Computed values

r2SCAN gives Y6Ir5Au [Immm, no. 71] a reflectance at 450 nm of 35 %, a reflectance at 550 nm of 47 %, a reflectance at 633 nm of 63 % and a reflectance at 650 nm of 64 %.